Calculated properties

HSE06 run on AuBi2Ca (space group P4/nmm), neutral Au monovacancy, vs. pure elements, 32 atoms/cell (remark: doubtful: it includes the strain energy of another functional's geometry) finished: defect formation energy = 0.49 eV
MACE-MPA-0 (machine-learned potential) run on MgPb2S2Se (space group P3m1), neutral Pb monovacancy (next to 3 S and 3 Se), vs. pure elements, 24 atoms/cell finished: defect formation energy = 1.58 eV
PBEsol run on Ba2F2Fe2OS2 (space group I4/mmm), neutral O monovacancy, vs. pure elements, 36 atoms/cell finished: defect formation energy = 3.08 eV
r2SCAN run on In5GaP3As3 (space group Pm), neutral Ga interstitial, 24-atom cell, from the pure elements finished: defect formation energy = 2.65 eV
r2SCAN run on KNaO6Ta2 (space group Amm2), neutral Na antisite on the K site, vs. pure elements, 40 atoms/cell finished: defect formation energy = 0.28 eV
SevenNet-l3i5 (machine-learned potential) run on As2Cs2HgK2 (space group R-3m), neutral K monovacancy, vs. pure elements, 28 atoms/cell finished: defect formation energy = 1.05 eV
PET-OMat-S (machine-learned potential) run on Cd2S3Se3Zn4 (space group P3m1), neutral Zn antisite on the Se site (site 1 of 3), vs. pure elements, 48 atoms/cell finished: defect formation energy = 3.80 eV
r²SCAN+rVV10 run on Co4NbW (space group P-3m1), neutral H interstitial defect, vs. pure elements, 36 atoms/cell (remark: doubtful: it includes the strain energy of another functional's geometry) finished: defect formation energy = 0.16 eV